Computed values

| Formula | Symmetry | Method | Result | experiment |
|---|---|---|---|---|
| Ba2LuO6Os | Fm-3m, #225 | r2SCAN | 5p-projected electron count per Ba site in the occupied bands 5.9; barycentre of the filled part of the Ba 5p band referenced to the valence band edge Ev -12.11 eV; 5d-projected electron count per Lu site in the occupied bands 1.3; barycentre of the filled part of the Lu 5d band referenced to the valence band edge Ev -3.98 eV; 4f-projected electron count per Lu site in the occupied bands 14; barycentre of the filled part of the Lu 4f band referenced to the valence band edge Ev -3.06 eV | - |
| CrIrV14 | Cmmm, #65 | r2SCAN | plasma energy 5.01 eV; RMS Fermi velocity 3.30 ×10⁵ m/s; electrical resistivity times electron MFP 7.08 ×10⁻¹⁶ Ω m²; minimum plasma frequency 4.11 eV; maximum plasma energy ħω_p 6.07 eV; ρλ product along the best axis 4.89 ×10⁻¹⁶ Ω m² | - |
| SSbSc2 | R-3m, #166 | r2SCAN | average Sc Bader charge 1.59 e; average Sb Bader charge -1.56 e; average S Bader charge -1.63 e | - |
| BF4Rb | Cmcm, #63 | r2SCAN shifted to the HSE06 gap | RI at 589 nm (along a) 1.31; n (E ∥ b, λ = 589 nm) 1.32; refractive index for 589 nm light polarised parallel to the c-axis 1.31 | BF4Rb (Pnma): refractive index 1.333 (at 589 nm) |